[HSE06] GaN, migration of the Zr_Ga–Vac_Ga pair, path: the lowest for long-range travel, charge -2 (remark: a rival form or path lies close; not checked against measurements): migration volume (positive if pressure raises the barrier) = 3.7 Å³, slope of the migration barrier with tensile biaxial strain in the (001) plane = 47 meV/%, slope of the migration barrier with tensile strain under uniaxial stress along [100] (minimum over orientations) = 6 meV/%, slope of the migration barrier with tensile strain under uniaxial stress along [100] (maximum over orientations) = 27 meV/%
[PBEsol] monoclinic HfO2 (space group P21/c), Cu migration by the interstitial mechanism, path: the lowest for long-range travel, charge +2 (remark: a rival form or path lies close; not checked against measurements): migration volume (positive if pressure raises the barrier) = 5.8 Å³
[r2SCAN] Si, migration of the Ca interstitial, path: the lowest for long-range travel, charge +2 (remark: this method missed its lab check): migration volume (positive if pressure raises the barrier) = 3.6 Å³, slope of the migration barrier with tensile biaxial strain in the (001) plane = -27 meV/%, slope of the migration barrier with tensile strain under uniaxial stress along [110] (minimum over orientations) = -75 meV/%, slope of the migration barrier with tensile strain under uniaxial stress along [110] (maximum over orientations) = 50 meV/%
[HSE06] β-SiC, migration of the O_C–Vac_C pair, path: the lowest for long-range travel, charge +2 (remark: a rival form or path lies close; not checked against measurements): migration volume (positive if pressure raises the barrier) = 4.6 Å³, slope of the migration barrier with tensile biaxial strain in the (001) plane (minimum over orientations) = -212 meV/%, slope of the migration barrier with tensile biaxial strain in the (001) plane (maximum over orientations) = -3 meV/%, slope of the migration barrier with tensile strain under uniaxial stress along [110] (minimum over orientations) = -171 meV/%, slope of the migration barrier with tensile strain under uniaxial stress along [110] (maximum over orientations) = 134 meV/%
[r2SCAN] α-Al2O3 (space group R-3c), migration of the K interstitial, path: the lowest for long-range travel within one plane, charge +1 (remark: a rival form or path lies close; not checked against measurements): migration volume (positive if pressure raises the barrier) = -1.2 Å³, slope of the migration barrier with tensile biaxial strain in the (001) plane = 189 meV/%, slope of the migration barrier with tensile strain under uniaxial stress along [100] (minimum over orientations) = -14 meV/%, slope of the migration barrier with tensile strain under uniaxial stress along [100] (maximum over orientations) = 117 meV/%
[r2SCAN] monoclinic ZrO2, migration of the Hf_Zr–Vac_Zr pair, path: the lowest for long-range travel along one line, charge -4 (remark: a rival form or path lies close; not checked against measurements): migration volume (positive if pressure raises the barrier) = -4.8 Å³, slope of the migration barrier with tensile biaxial strain in the (001) plane = -4 meV/%, slope of the migration barrier with tensile strain under uniaxial stress along [100] = 14 meV/%